Calculated properties

BEEF-vdW on rescaled rev-vdW-DF2 geometries run on Si/Ti-terminated Ti5Si3(0001) with one Si atom 5.1 Å below the surface replaced by Cu (remark: the same calculation in rev-vdW-DF2 missed its lab check on pure metals) finished: substitutional formation energy E_form (Cu supplied by solid copper, Si removed to solid silicon) = 2.17 eV